Simulation summary

We ran PBE on a (100) slab of iridium ditelluride (approx. thickness 10 Å, Se instead of the outermost Te) and found that its density of states N(E) averaged over approximately E_F ± 0.2 eV is 0.683 states/eV per atom.
We ran vdW-DF-C09 on a (0001) slab of Mn3 Sn1 (approx. thickness 8 Å, Fe instead of the outermost Mn) and found that its density of states N(E) averaged over approximately E_F ± 0.2 eV is 0.985 states/eV per atom, its spin polarisation near the Fermi level is 12.06 % and its largest local spin magnetic moment μ_spin is 2.138 Bohr magnetons.
When the (100) surface of B19 WIr in Pmma (6.7 Å film) is calculated with LDA, the density of states N(E) averaged over approximately E_F ± 0.2 eV is 0.964 states/eV per atom.
When Pd6Ge2Si in P-62m is calculated with PBE, the density of states N(E) averaged over approximately E_F ± 0.2 eV is 0.258 states/eV per atom.
We ran r2SCAN+D4 on the (11-20) surface of LaHg2 in P6/mmm (12.5 Å film) and found that its density of states N(E) averaged over approximately E_F ± 0.2 eV is 0.822 states/eV per atom.
When a (11-20) slab of rhombohedral Pd1 Zn1 in No. 166 (7.1 Å thick film) is calculated with PBE, the density of states N(E) averaged over approximately E_F ± 0.2 eV is 0.333 states/eV per atom.
When a (10-10) film of MnSb (about 10 Å thick, with Bi for the outermost Sb) is calculated with LDA, the density of states N(E) averaged over approximately E_F ± 0.2 eV is 0.938 states/eV per atom, the spin polarisation near the Fermi level is -23.14 % and the largest local spin magnetic moment μ_spin is 3.015 Bohr magnetons.
When a (101) slab of C16 Zr2Ni (10.2 Å thick film) is calculated with LDA, the density of states N(E) averaged over approximately E_F ± 0.2 eV is 1.216 states/eV per atom.
We ran PBE on a (0001) slab of trigonal Ti1 W2 in No. 164 (16.5 Å thick film) and found that its density of states N(E) averaged over approximately E_F ± 0.2 eV is 1.001 states/eV per atom.
We ran r2SCAN+rVV10 on the (111) surface of Cu3Ni in Pm-3m (8.2 Å film) and found that its density of states N(E) averaged over approximately E_F ± 0.2 eV is 0.464 states/eV per atom.
When orthorhombic Al1 Si1 Y1 in No. 63 is calculated with PBE, the density of states N(E) averaged over approximately E_F ± 0.2 eV is 0.292 states/eV per atom.
We ran LDA on a (100) slab of tetragonal Ca1 Ni2 Si2 in No. 139 (8.0 Å thick film) and found that its density of states N(E) averaged over approximately E_F ± 0.2 eV is 0.587 states/eV per atom.